- CsMnH3 in P6_3/mmc: an independent-particle absorption spectrum (r2SCAN, shifted to HSE06's gap) computed height of the onset of absorption above the band gap 0.28 eV, birefringence at 589 nm 0.278, refractive index at 589 nm 2.02